We ran r²SCAN+D3(BJ) on orthorhombic Cd1 Ga1 In1 S4 (space group Ama2, orthorhombic) and found that its mean electron mass is 0.23 electron masses.

When triclinic F8 I3 Sb1 (space group P-1, triclinic) is calculated with PBE+D3(BJ) (remark: doubtful), the mean electron mass is 2.05 electron masses.

We ran DFT-PBEsol on rhombohedral Cd2 Ge1 O6 Si1 (space group R-3, rhombohedral) and found that its mean electron mass is 0.22 electron masses.

We ran DFT-r2SCAN on tetragonal ordered Ge0.5Si0.5O2 (space group I4_1md, tetragonal) and found that its mean electron mass is 0.36 electron masses.

We ran rSCAN on orthorhombic Br1 Ge2 P1 (space group Pmn2_1, orthorhombic) (remark: doubtful) and found that its mean electron mass is 0.42 electron masses.

When trigonal K2 O1 (space group P-3, trigonal) is calculated with DFT-PBE, the mean electron mass is 0.38 electron masses.

When CsGaS2-mC16 is calculated with DFT-PBEsol, the mean electron mass is 0.32 electron masses.

When cubic ordered Sn0.75Si0.25C (space group P-43m, cubic) is calculated with DFT-PBE, the mean electron mass is 2.33 electron masses.

When a two-dimensional structure of rhombohedral Bi2 Te3 (space group R-3m, rhombohedral) (1 layer) is calculated with PBE+D3(BJ), the mean electron mass is 0.09 electron masses.

We ran rSCAN on orthorhombic Ba2 Hf2 O9 Sr1 Ti1 (space group Cmmm, orthorhombic) (remark: doubtful: the result may have an error that comes from the set-up or the analysis) and found that its mean electron mass is 1.11 electron masses.

When W3MoO8 (space group Imm2) is calculated with DFT (LDA), the mean electron mass is 0.63 electron masses.

When monoclinic Nb1 O8 Sc2 Ta1 (space group P2, monoclinic) is calculated with DFT-PBEsol, the mean electron mass is 1.92 electron masses.

We ran DFT (LDA) on diopside (CaMgSi2O6) and found that its mean electron mass is 0.45 electron masses.

When orthorhombic As1 B6 P4 Sb1 (space group C222, orthorhombic) is calculated with DFT (LDA), the mean electron mass is 0.35 electron masses.

We ran DFT-PBE on tetragonal La1 O8 Si2 Ta1 (space group I-4m2, tetragonal) (remark: doubtful) and found that its mean electron mass is 2.23 electron masses.

We ran DFT-PBE on monoclinic S1 Sb2 Se1 Te1 (space group P2_1/m, monoclinic) (remark: doubtful: the gap is so narrow that the bands may be inverted) and found that its mean electron mass is 0.15 electron masses.

We ran PBE+D3(BJ) on a sheet of BiSbSeTe2 (space group R3m) (2 layers) and found that its mean electron mass is 0.09 electron masses.

We ran PW91 on monoclinic Al4 Ga2 P3 Sb3 (space group Pm, monoclinic) and found that its mean electron mass is 0.16 electron masses.

We ran DFT-PBEsol on orthorhombic Cs4 S2 Sn1 Te2 (space group Cmm2, orthorhombic) and found that its mean electron mass is 0.53 electron masses.

When Pb4HfZrSn2O12 (space group Amm2) is calculated with mBJ, the mean electron mass is 0.47 electron masses.

When rhombohedral Ag1 Na1 O6 Ti1 W1 (space group R3, rhombohedral) is calculated with MS2 (remark: doubtful), the mean electron mass is 1.02 electron masses.

When monoclinic Ge1 N8 Si4 Zr1 (space group Pm, monoclinic) is calculated with DFT-PBEsol, the mean electron mass is 0.72 electron masses.

When monoclinic La1 O8 Ta2 Y1 (space group P2, monoclinic) is calculated with DFT-PBE, the mean electron mass is 1.70 electron masses.

We ran DFT-PBEsol on Mg6S4TeSe (space group P3) and found that its mean electron mass is 0.23 electron masses.